First-principles data

compound	theory	remark	thermochemical threshold energy at 0 K [eV]
gas-phase dissociative ionization e⁻ + Hf(MeCp)(NMe2)2 → Hf(MeCp)(NMe2)⁺ (rearranged) + NMe2 + 2 e⁻	r²SCAN-D4//ωB97X-D3(BJ)	not checked against measurements	9.16
the gas-phase dissociative ionization e⁻ + NbO(OH)2 → Nb(OH)2⁺ + O + 2 e⁻	CCSD(T)//ωB97X-D3(BJ)	not checked against measurements; some of this molecule's thresholds have a large triples correction	14.54
Cl-loss channel forming Ge(GeH3)Cl2⁻ in DEA to gaseous Ge(GeH3)Cl3	ωB97M-V//ωB97X-D3(BJ)	not checked against measurements	0.73
MnI2⁺ + I + 2e⁻ channel in electron ionization of gaseous MnI3	CCSD(T)//ωB97X-D3(BJ)	not checked against measurements; includes a large, rough spin-orbit shift	10.24